First-principles data

* CrIr₃(100) slab (Pmmn, no. 59), 8.5 Å film: r2SCAN meta-GGA electronic DOS in a window of about ±0.2 eV centered on the Fermi energy 0.982 states/eV per atom, spin polarization near E_F 17.52 %, largest local spin magnetic moment μ_spin 3.059 Bohr magnetons
* La2AsTe (R-3m), (11-20) surface, 11.0 Å film: PBEsol+SOC electronic DOS in a window of about ±0.2 eV centered on the Fermi energy 0.479 states/eV per atom